Computed values

crystal & space group & case & method & result & lab value \\
\hline
ordered CdSe$_{0.5}$Te$_{0.5}$ & R$\bar{3}$m & - & DFT-PBEsol & density 7.321 g/cm³; mean distance to the nearest neighbour 2.870 Å; lattice constant a 4.079 Å; lattice constant c 20.38 Å; mean distance from the Cd site to its 6 nearest neighbours 2.905 Å & - \\
ordered CrCl$_{1.5}$I$_{1.5}$ & Amm2 & - & rev-vdW-DF2 & density 4.125 g/cm³; mean distance to the nearest neighbour 2.496 Å; lattice constant a 6.203 Å; lattice constant b 11.51 Å; lattice constant c 6.666 Å; mean distance from the Cr site to its 8 nearest neighbours 2.678 Å & - \\
ordered AlP$_{0.25}$As$_{0.5}$Sb$_{0.25}$ & Pmm2 & - & DFT-PBEsol & density 3.589 g/cm³; mean distance to the nearest neighbour 2.466 Å; lattice constant a 4.068 Å; lattice constant b 4.069 Å; lattice constant c 11.47 Å; mean distance from the Al site to its 4 nearest neighbours 2.491 Å & - \\
ScB$_{5}$N$_{6}$ & P3m1 & - & r²SCAN+D3(BJ) & density 2.416 g/cm³; mean distance to the nearest neighbour 1.546 Å; lattice constant a 2.560 Å; lattice constant c 22.16 Å; mean distance from the Sc site to its 3 nearest neighbours 1.883 Å & - \\
CaF2-type CoSi$_{2}$ & - & (001)-plane biaxial strain: -1.2% & DFT-PBE & density 5.009 g/cm³; mean distance to the nearest neighbour 2.314 Å; shortest distance from Si to its first shell of neighbours 2.314 Å; longest distance from Si to its first shell of neighbours 2.314 Å; strain normal to the (001) plane 1.642 % & unstrained CoSi2 (cubic, Fm-3m): density = 4.94 g/cm³ (theoretical density) \\
CoNiSi2 & P4/mmm & - & DFT-PBEsol & density 6.723 g/cm³; mean distance to the nearest neighbour 2.399 Å; lattice constant a 2.778 Å; lattice constant c 5.561 Å; mean distance from the Ni site to its 14 nearest neighbours 2.575 Å & - \\
BiCoTi & F$\bar{4}$3m & - & DFT-PBEsol & density 9.963 g/cm³; mean distance to the nearest neighbour 2.576 Å; lattice constant a 5.949 Å; mean distance from the Ti site to its 4 nearest neighbours 2.576 Å & - \\
NbHfSr$_{2}$O$_{6}$ & P4/mmm & - & DFT-PBEsol & density 6.729 g/cm³; mean distance to the nearest neighbour 2.190 Å; lattice constant a 4.056 Å; lattice constant c 8.138 Å; mean distance from the Nb site to its 6 nearest neighbours 2.022 Å & - \\